Simulation summary

## Ba$_{2}$Nd$_{2}$Hg$_{2}$H (I-4)
r2SCAN+rVV10 results
crystal density: 7.36 g cm⁻³
DOS at the Fermi level: 0.72 per eV per atom

## Zr$_{2}$CS (R-3m)
DFT-r2SCAN results
crystal density: 6.01 g cm⁻³
ΔE vs. competing phases: 70 meV atom⁻¹
cohesive energy of the solid: 6.97 eV/atom
DOS at the Fermi level: 0.32 per eV per atom
experiment: Zr2CS (P63/mmc): density = 6.2 g/cm³ (theoretical density from lattice parameters)

## AcRhSi3 (I4mm)
DFT-PBEsol results
crystal density: 7.46 g cm⁻³
DOS at the Fermi level: 0.38 per eV per atom

## ordered TlGaSe$_{1.5}$S$_{0.5}$ (C2/c)
DFT-r2SCAN results
crystal density: 6.12 g cm⁻³
ΔE vs. competing phases: 7 meV atom⁻¹
cohesive energy of the solid: 3.26 eV/atom

## NaZn6TlGe8As16 (P1)
DFT-r2SCAN results
crystal density: 5.30 g cm⁻³
ΔE vs. competing phases: 48 meV atom⁻¹
cohesive energy of the solid: 2.95 eV/atom

## Ca$_{3}$PbS$_{4}$ (P2$_{1}$/m)
DFT-r2SCAN results
crystal density: 3.93 g cm⁻³
ΔE vs. competing phases: 15 meV atom⁻¹

## Hf$_{15}$WC$_{16}$ (Im-3m)
DFT-r2SCAN results
crystal density: 12.87 g cm⁻³
ΔE vs. competing phases: 10 meV atom⁻¹
cohesive energy of the solid: 8.06 eV/atom
DOS at the Fermi level: 0.15 per eV per atom

## Zn$_{4}$Be$_{16}$Se$_{19}$ (I-4)
r2SCAN+rVV10 results
crystal density: 4.61 g cm⁻³
ΔE vs. competing phases: 37 meV atom⁻¹
cohesive energy of the solid: 3.95 eV/atom